Computed values

| Formula | Symmetry | Case | Method | Remark | Result | experimental value |
|---|---|---|---|---|---|---|
| Cu₂RhSiS₄ | I-42m | (102) surface | r2SCAN | - | work function φ 5.52 eV | - |
| Na₇O₃(OH) | R3m | - | HSE06 | - | calculated energy band gap 3.11 eV | - |
| irarsite (IrAsS) | P213 | - | HSE06 | - | calculated smallest valence-to-conduction band separation at the same k-point 2.93 eV; volumetric mass density 10.28 g cm⁻³; energy relative to competing phases 6 meV/atom | IrAsS (pyrite type, Pa-3): density = 10.23 g/cm³ (298 K, X-ray density) |
| defect chalcopyrite ZnAl₂Te₄ | - | - | HSE06 with spin-orbit coupling where it matters, at 300 K | - | valence-band DOS effective mass m_d* from HSE06 0.72 m_0 | - |
| EuAg₈Hg₁₅Ga₈S₃₂ | P-4 | - | r2SCAN | - | volumetric mass density 6.07 g cm⁻³; energy relative to competing phases 31 meV/atom; atomisation energy per atom 2.81 eV/atom | - |
| SrCu₉Al₄ | R3c | (20-25) surface | r2SCAN | - | surface energy 1.47 J/m^2 | - |
| FeB-type MnB | Pnma | - | r2SCAN | - | calculated energy band gap 0.00 eV | band gap = 0 eV (a metal, no gap) |
| ScHf₂ZrN₅ | Cmcm | (001) surface | r2SCAN | - | surface energy 1.78 J/m^2 | - |
| Ce2Os3Si | R-3m | - | r2SCAN | - | bulk elastic modulus 191 GPa | - |
| Ca₉As₂Se₆ | P-31m | (2-1-11) surface | r2SCAN | - | surface energy 0.63 J/m^2 | - |
| Sc₃Mn₁₈Sn₁₉ | Cm | (001) surface | r2SCAN | - | surface energy 0.19 J/m^2 | - |
| Pd₁₁Ge₂Te₂ | Fd-3m | - | r²SCAN+rVV10 | - | elastic shear modulus 40 GPa; elastic modulus (E) 111 GPa | - |
| Sc₃CoC₄ | Immm | - | r2SCAN | - | bulk elastic modulus 183 GPa | - |
| Ag₄V₂O₇ | C2/c | - | r2SCAN | - | elastic shear modulus 11 GPa; elastic modulus (E) 29 GPa | - |
| Sc₆PtCu₂₆Al₃ | P-4m2 | - | r2SCAN | - | net magnetization 0.00 μ_B/atom | - |
| Ca3HgMo4O16 | P-4 | - | r²SCAN+rVV10 | - | atomic volume 12.8 Å^3/atom | - |
| orthorhombic CsSnBr₃ | Pnma | - | r²SCAN+rVV10 | - | formation energy from the elements -1.36 eV/atom | - |
| rock-salt HfN | - | - | r2SCAN | - | γ (most stable face and termination) 1.61 J/m^2; electron work function for the energetically most favorable surface orientation and termination 2.10 eV | - |
| CaZr₂O₅ | Cmcm | - | HSE06 | - | optical dielectric constant 3.52; frequency of the softest optical mode at the Brillouin-zone center 89 cm-1; highest phonon frequency at Γ with the non-analytical term correction 807 cm-1 | - |
| Mg₆TiO₈ | Fm-3m | (311) surface | r2SCAN | on (311), C next to Mg, H to O | DFT-r2SCAN energy of side-by-side CH₄ dissociation products -0.36 eV | - |
| SnS | P2₁3 | - | r2SCAN | - | shallow-donor binding energy in the hydrogenic effective-mass approximation 33.2 meV; donor Bohr radius 13.8 Å; static relative permittivity ε_r screening a point charge 15.7 | - |
| MnV₂O₇ | Cc | element: O | r²SCAN+U | - | E_f(V_O) at the surface -0.30 eV | - |
| Ba₆Ca₄V₆O₂₅ | P-3 | - | r2SCAN | - | bulk elastic modulus 71 GPa | - |
| Ba₂₄HgHf₅O₃₄(O₂) | P1 | - | r²SCAN0 | - | calculated energy band gap 3.93 eV | - |